Simulation summary

Compound	Symmetry	Case	Theory	Remark	Result	experimental value
GaN	-	vacant Ga site, charge -1, spin 1, about Cs symmetry, nucleus: N with 3 Ga at 1.86 to 1.87 Å, 3.48 Å from the atom with the most spin, mean of 2 alike	PBEsol on HSE06 geometries	-	isotropic ¹⁴N hyperfine coupling a 4.83 MHz; axial ¹⁴N hyperfine coupling b (A∥ = a + 2b) 3.52 MHz; quadrupole coupling eQVzz/h of ¹⁴N -1.22 MHz; net spin on the atom (in its Voronoi cell) 0.162 electrons	-
β-Si3N4	-	complex formed by Al on the Si site and a vacant N site, defect charge -1, S = 1/2, N position (3 × Si, d_avg = 1.73 Å), ~Cs point symmetry	HSE06	-	net spin on all the Al atoms 0.09 electrons; net spin on all the N atoms 0.29 electrons; net spin on all the Si atoms 0.62 electrons	-
4H-SiC	P6_3mc	Ir interstitial defect, N↑ − N↓ equivalent to 1 μB at q = 0 and 0 μB at q = -1	r2SCAN	such barriers missed their lab check, and real ones can be far lower	classical capture barrier from the configuration-coordinate curves (electron capture at charge 0) 0.20 eV; Marcus capture barrier (electron capture at charge 0) 0.15 eV; Marcus capture barrier (hole capture at charge -1) 0.69 eV	-
the aqueous cleavage of the Si-N bond of Si(NHSiH3)3-NH2 (a cluster model of silicon nitride) by HCl	-	3 further explicit waters, etchant at 1 mol/L, its parts already together, associative path	B3LYP-D4/C-PCM	this method missed its lab check; ωB97M-V's Si-N barriers are far below those from measured etch rates	Gibbs energy rise at 25 °C (between the two points that set ωB97M-V's barrier) 77.4 kJ/mol	-
monoclinic HfO2	P2_1/c	complex formed by La on the Hf site and a vacant O site, charge +2, spin 1/2, on the O site with 3 Hf at a mean 2.08 Å, about C1 symmetry, nucleus: O with 3 Hf at 2.04 to 2.14 Å, 2.77 Å from the atom with the most spin	HSE06	-	net p spin on the atom (in its PAW sphere) 0.034 electrons	-
breakdown of CHCHCC already adsorbed on copper (111) into CHCC* and CH*	-	-	rev-vdW-DF2	this method missed its lab check	activation barrier from the adsorbed reactant 1.94 eV	-
reaction Ti(C6H6)2* → Ti(cyclo[CCHCHCHCHCH])(C6H6)* + H* on Si-terminated C54-TiSi2(111) precovered with 15.4 Si per nm²	-	in-plane cell area 1.82 nm²	rev-vdW-DF2	the barrier may be too high, as the path starts above the reactants' lowest state; the layer is metastable; the barrier may be too low, as DFT didn't follow the whole path	C-H distance in the transition state (breaking bond) 1.50 Å; magnitude of the transition state's imaginary frequency (rigid slab) 683 cm-1; net Bader charge on the adsorbate in the transition state -0.15 e; zero-point correction to the forward barrier -0.15 eV	-
clean TiN(100) surface	-	reaction Mo(NMe2)4 → C8H23MoN4* + H* (by C-H scission, on the surface's metal atoms; Mo(NMe2)4 = tetrakis(dimethylamido)molybdenum) at a full inhibitor layer of butanethiol (bound by BuSH → C4H9S* + ½ H2; 5.6 per nm²), A = 1.78 nm² per cell	r²SCAN+rVV10	not checked against measurements; from a constrained structure, not a true saddle; its electronic state is in doubt; the reference layer relaxed to a lower form	transition-state energy (relative to the separated reactants) 5.64 eV; activation barrier (from the adsorbed state) 6.22 eV; shift of the transition-state energy by the inhibitor (inhibited less uninhibited surface, each at its best site) 8.60 eV	-
clean NiAl(110) surface	-	C atom (in a molecule with no bond to the surface; bonded to H, 2 C and Ru; one of 8 alike) of intact adsorbed Ru(EtCp)2, adsorbate coverage of 1.08 per nm²	r²SCAN on r²SCAN+rVV10 geometries	the hole is probably overscreened in this small cell	Bader charge of C (with the core hole, counting its charge) -1.21 e; adsorbate's gain of Bader electrons with the core hole (which overstates the charge transfer) 0.29	-
LuNi4B	P6/mmm	-	PBEsol	-	lattice constant a 4.8594 Å; lattice constant c 6.8579 Å	a = 4.934, c = 6.918 Å (298 K)
hydroxylated (-111) surface of monoclinic ZrO2 with 4.5 bridging OH groups per nm²	-	C atom (in C6H17N2OZr; bonded to 3 H and N; one of 2 alike) of the adsorbed product of the step O-Zr(NEtMe)3* + H2O → O-Zr(NEtMe)2(OH)* + HNEtMe (earlier: Zr(NEtMe)4 binds at O-H and loses NEtMe as HNEtMe), adsorbate coverage of 0.75 per nm²	HSE06 ΔSCF on r²SCAN+rVV10 geometries	its lab check passed, but had no case like this; the product may have lower forms	core-level C 1s binding energy (from the vacuum level of the adsorbate-free surface, calibrated to one measured line) 290.20 eV	-
low-density a-InGaZnO4 model with ρ = 5.53 g·cm⁻³	-	Ga atom (bonded to 4 O at 1.81 to 1.88 Å) (the lower in coupling of 2 such), quenched structure 8, no defects	r2SCAN	such values missed their lab check; a learned potential made the glass; the sign means little, as η is near 1	quadrupole coupling C_Q of ⁷¹Ga -11.8 MHz; field-gradient asymmetry η 0.96	-